DFT results

ScGaO3 (R3c) by WC (remark: doubtful: it includes the strain energy of another functional's geometry) -> energy of mixing from Sc2O3 and Ga2O3 in the R-3c structure 29.37 meV/atom
Sc3GaO6 (R3) by GGA-PBE -> energy of mixing from Sc2O3 and Ga2O3 in the R-3c structure 22.36 meV/atom